DFT results

Q: What does r2SCAN meta-GGA give for Cd substituting for Cu (site 1 of 5) in Cu7Zn [P2/m] (1 in 28)?
A: The DOS within ~0.4 eV of E_F is 0.288 states/eV per atom.

Task: estimate the r2SCAN meta-GGA result for ordered Mg₀.₃₇₅Zn₀.₆₂₅O [Pm, monoclinic].
Answer: computed largest eigenvalue gap in the neighborhood of the Fermi level 2.011 eV and computed E_gap (HOMO-LUMO) 2.011 eV